r²SCAN gives a Sb substitutional on Sn (Sb_Sn) (next to 4 Si) in trigonal Ge3 Si7 Sn2 (P3m1) (1 in 6) a substitutional energy of 0.6 eV.
GGA-PBEsol gives a Ge substitutional on Al (Ge_Al) in cubic Al1 In3 N4 (P-43m) (1 in 4) (remark: doubtful) a substitutional energy of 2.3 eV.
GGA-PBEsol predicts that a substitutional Zn impurity (Zn_Co) in face-centered cubic Co (1 in 27) (remark: doubtful) has a substitutional energy of 0.0 eV.
vdW-DF-C09 predicts that Zn substituting for Al (site 2 of 3) in Ga2Al3P4As (Cm) (1 in 9) (remark: doubtful: it includes the strain energy of another functional's geometry) has a substitutional energy of 1.4 eV.